DFT results

Compound & Space group & Case & Method & Adsorption energy of the undissociated H2O molecule with the r²SCAN meta-GGA [eV] \\
\hline
Ca2BiRu2O7 & Cmc2_1, No. 36 & (100) surface & r²SCAN & -0.95 \\